Calculated properties

crystal; system; theory; remark; activation energy E_a [eV]; reverse barrier from the adsorbed products [eV]; effective energy barrier including the desorption step (largest climb from any state to any later state) [eV]
amorphous InGaZnO4 surface bearing 6.9 OH groups per nm²; "reaction O-H* + O-GaMe2* → (O)2GaMe* + CH4 (later ligand exchange; following O-H* + GaMe3 → O-GaMe2* + CH4; the grafted Ga is bonded to two O of the surface), A = 1.16 nm² per surface cell"; ωB97M-V//r2SCAN+rVV10; "r2SCAN+rVV10 missed its lab check on barriers; one patch of a glass that a learned potential made; other bonds change too"; 1.33; 0.82; 1.61